Computed values

| Compound | Symmetry | System | Theory | Result |
|---|---|---|---|---|
| monoclinic hafnia | - | interstitial Mn atom (Mn$_{i}$) | HSE06 hybrid DFT | r$_{min}$(Mn–O), charge state q = +4 1.81 angstrom; r$_{min}$(Mn–O), charge state q = +3 1.84 angstrom; r$_{min}$(Mn–O), charge state q = +2 1.89 angstrom; r$_{min}$(Mn–O), charge state q = +1 2.04 angstrom; r$_{min}$(Mn–O), charge state q = 0 2.05 angstrom; r$_{min}$(Mn–O), charge state q = -1 1.92 angstrom |
| ZnInGaO$_{4}$ (indium gallium zinc oxide) | #160 | substitutional Mn impurity at the Zn site (MnZn) | DD-RSH-CAM | r$_{min}$(Mn–O), charge state q = 0 2.06 angstrom; displacement of Mn from the lattice site in charge state 0 0.03 angstrom |
| wurtzite ZnO | P63mc | interstitial Mn | r2SCAN meta-GGA | r$_{min}$(Mn–O), charge state q = +4 1.80 angstrom; r$_{min}$(Mn–O), charge state q = +3 1.91 angstrom; r$_{min}$(Mn–O), charge state q = +2 1.96 angstrom |
| α-aluminum oxide | - | substitutional Mn impurity at the Al site (MnAl) | HSE06 hybrid DFT | r$_{min}$(Mn–O), charge state q = +1 1.86 angstrom; displacement of Mn from the lattice site in charge state +1 0.06 angstrom; r$_{min}$(Mn–O), charge state q = 0 1.89 angstrom; displacement of Mn from the lattice site in charge state 0 0.01 angstrom; r$_{min}$(Mn–O), charge state q = -1 1.98 angstrom; displacement of Mn from the lattice site in charge state -1 0.19 angstrom |